Simulation summary

Q: What does r2SCAN on HSE06 geometries give for the silicon–vacancy complex (Si_{N}–V_{N}) in β-silicon nitride in P63/m, No. 176 (charge -3, spin 1/2, on the N site with 3 Si at a mean 1.74 Å and the N site with 3 Si at a mean 1.74 Å, about C1 symmetry, nucleus: N with 3 Si at 1.71 to 1.86 Å, 1.86 Å from the atom with the most spin) (remark: in a test radical the isotropic part was over 25% off the all-electron value)?
A: The isotropic ¹⁴N hyperfine coupling a is 53.6 MHz and the axial ¹⁴N hyperfine coupling b (A∥ = a + 2b) is 2.49 MHz.